DFT results

formula & space group & theory & remark & result \\
\hline
UCuSn & P6$_3$/mmc & DFT-r2SCAN & - & bulk modulus 77 GPa \\
HfCo3B2 & R-3m & DFT-PBE & - & theoretical band gap 0.00 eV \\
hauerite (manganese disulfide) & - & DFT-r2SCAN & - & spin polarisation of a current along its best direction 0.0 %; largest altermagnetic splitting 0.00 eV; mean altermagnetic splitting 0.000 eV; lead of the best altermagnetic order over the best other -3.2 meV per magnetic atom \\
ErPdPt$_2$ & P4/mmm & DFT-r2SCAN & 4f moments left out & net moment 0.00 μB per atom \\
ZnCo$_3$O$_4$ & Pm & r2SCAN+U & - & density 5.33 g/cm³; energy above competing phases 3 meV/atom \\
Y4RhCd & F-43m & DFT-r2SCAN & - & volume 26.4 Å³ per atom \\
FeOCl-type titanium nitride iodide & - & r2SCAN+rVV10 & - & net moment 0.00 μB per atom \\
Zn2Si2BN5 & C2 & DFT-r2SCAN & - & net moment 0.00 μB per atom \\
La$_2$Pt$_2$Bi & P4/mbm & DFT-PBE & - & volume 25.8 Å³ per atom \\
CsCdAs & P4/nmm & DFT-HSE06 & - & theoretical least direct gap 0.89 eV \\
BaTcO3 & Pm-3m & DFT-HSE06 & - & net moment 0.00 μB per atom \\
Eu$_3$SiO & Pm$\bar{3}$m & DFT-r2SCAN & - & energy of formation -1.54 eV per atom \\